Within r²SCAN+U+rVV10, tungsten(III) chloride (space group R-3c, rhombohedral) is found to have a volume of 22 Å³/atom.

Within a fit to the RPA's screening (on r²SCAN's bands), BaAgAs (space group P63/mmc, hexagonal) is found to have an inverse range of the screening of 1.21 Å⁻¹.

double perovskite Sr2MgOsO6 was studied in DFT (r2SCAN), where its density equals 6.60 g/cm³, its energy above competing phases equals -64 meV/atom, its cohesive energy equals 5.52 eV/atom and its states at Fermi level equals 0.34 per eV per atom.

Within DFT (r2SCAN), Lu3RhAg2Sn3 (space group P-62m) is found to have a volume of 22 Å³/atom.

Be2P3O6F7 (space group I212121) was studied in r²SCAN+rVV10, where its volume equals 26 Å³/atom.

Hf5Sn2Se12 (space group R-3m, rhombohedral) was studied in r²SCAN+rVV10, where its energy of formation equals -1.3 eV/atom.

Ba3Ni4C16 (space group Fmmm, orthorhombic) was studied in r²SCAN+rVV10, where its energy of formation equals 0.0 eV/atom.

Within r²SCAN+rVV10, TaSiI3Cl5 (space group Pm) is found to have a net moment of 0.0 μB/atom.

Tl2SnTe2 (space group P-3m1, trigonal) was studied in r²SCAN+rVV10, where its energy of formation equals -0.3 eV/atom.

Within r²SCAN+rVV10, FeSi4P4 (space group P1) is found to have a net moment of 0.0 μB/atom.

Within DFT (r2SCAN), double perovskite LiLa2SbO6 is found to have an energy of formation of -2.9 eV/atom.

Within r²SCAN+U, cesium scandium molybdate (space group P-3m1, trigonal) is found to have a theoretical band gap of 4.2 eV.